With PET-OMat-S (machine-learned potential), we obtain for FeNi4Pt4 in I4/mmm a compression modulus of 197 GPa.

With r²SCAN, we obtain for Rh8Ti in I4/mmm a density of states within about 0.4 eV of the Fermi energy of 1.186 states/eV per atom.

With PBEsol+SOC, we obtain for Cu_Zn (next to 1 S and 3 Se) in ordered Mg0.5Zn0.5S0.5Se0.5 in Cm (substituted fraction x = 1/8) (remark: doubtful: the moment doesn't fit the electron count, so bands are partly filled on this k-mesh) a net magnetic moment of the simulation cell (spin only) of 0.709 μB, a maximum local spin moment of 0.223 μB and a largest absolute orbital contribution to an atom's magnetic moment of 0.006 μB.

With PET-OMAD-S (machine-learned potential), we obtain for eta-Ta2N3 in Pnma a formation enthalpy of -1.27 eV atom⁻¹.

With WC, we obtain for Ga5Rh2 in P-1 a density of states within about 0.4 eV of the Fermi energy of 0.226 states/eV per atom.

Calculations on Ru substituting for V in V3Co in Pm-3n (1 in 24) with GGA-PBEsol yield an energy of substitution of -0.01 eV.

Calculations on V_Co (q = 0) (site 3 of 4) in Co8NbTa2Ti in Pmm2 (relative to the pure elements, supercell of 24 atoms) with SevenNet-l3i5 (machine-learned potential) yield a defect formation enthalpy ΔHf of 1.56 eV.

With r²SCAN, we obtain for Rh_Co (q = 0) in CoGaRhZn in F-43m (32 atoms per supercell) an average outward breathing displacement of the defect's nearest neighbours of 0.031 Å and a largest displacement of a host atom of 0.033 Å.

Calculations on a 2D slab of Pt2S4Te2V in C2/m (1L nanosheet) with r²SCAN+D3(BJ) yield a formation enthalpy of -0.41 eV atom⁻¹.

With GGA-PBEsol, we obtain for Ga substituting for Mg in MgCuP in P63/mmc (25% Ga) a density of states within about 0.4 eV of the Fermi energy of 0.186 states/eV per atom.

Calculations on Ir_Co in CoLa2MgO6 in R-3 (substituted fraction x = 1/4) with r²SCAN yield a net magnetic moment of the simulation cell (spin only) of 4 μB and a maximum local spin moment of 1.038 μB.

Calculations on Pd_Cu in Cu3Sn in P6_3/mmc (substituted fraction x = 1/18) with MACE-MPA-0 (machine-learned potential) yield an energy of substitution of -0.83 eV.

Calculations on P_Sb (site 2 of 2) in ordered AlAs0.4Sb0.6 in Cm (substituted fraction x = 1/9) with HLE17 yield a calculated maximum gap around the Fermi energy of 1.557 eV and a calculated energy separation between the highest filled and lowest empty states of 1.557 eV.

Calculations on CaCs2I4(100) in I4/mmm (film 9.1 angstroms in thickness) with HISS yield a calculated energy gap of 4.70 eV.

With r²SCAN, we obtain for B_i (q = 0) in FeLaSi2 in P2_1/m (32 atoms per supercell) a density of states within about 0.4 eV of the Fermi energy of 0.489 states/eV per atom.

Calculations on V_Ca (q = 0) in CaMg2Rh in Pnma (32 atoms per supercell) with GGA-PBEsol yield a density of states within about 0.4 eV of the Fermi energy of 0.461 states/eV per atom.